gadolinium zirconium oxide (Gd2ZrO5) [No. 63], evaluated at temperature T = 300 K / DFT (r2SCAN) / lattice heat conductivity: 9.0 W/m·K / lattice thermal conductivity without isotope scattering: 9.1 W/m·K / κ_lat (grain size 100 nm): 5.4 W/m·K / lattice thermal diffusivity α_L: 4.4 mm²/s / C_V/V: 2.07 MJ/(m³ K) / heat-capacity-weighted phonon–phonon linewidth in per cent of frequency: 2.1
iron cobalt germanide (Fe2Co3Ge) [No. 164], evaluated at temperature T = 300 K / DFT (r2SCAN) (remark: metallic, and in good metals electrons carry most of the heat; the lattice part leaves out scattering by electrons, so may be too high) / lattice heat conductivity: 32 W/m·K / lattice thermal conductivity without isotope scattering: 34 W/m·K / κ_lat (grain size 100 nm): 23 W/m·K / lattice thermal diffusivity α_L: 9.8 mm²/s / C_V/V: 3.25 MJ/(m³ K) / heat-capacity-weighted phonon–phonon linewidth in per cent of frequency: 0.34
Ba2N2F [No. 15], evaluated at temperature T = 300 K / DFT (r2SCAN) (remark: metallic, and in good metals electrons carry most of the heat; the lattice part leaves out scattering by electrons, so may be too high) / lattice contribution to the thermal conductivity parallel to a: 1.0 W/m·K / lattice thermal conductivity along [010]: 2.0 W/m·K / κ_lat (c axis): 2.4 W/m·K
strontium indium phosphide (SrIn2P2) [No. 194], evaluated at temperature T = 600 K / r²SCAN+rVV10 / lattice contribution to the thermal conductivity parallel to a: 4.0 W/m·K / lattice thermal conductivity along [010]: 4.0 W/m·K / κ_lat (c axis): 2.8 W/m·K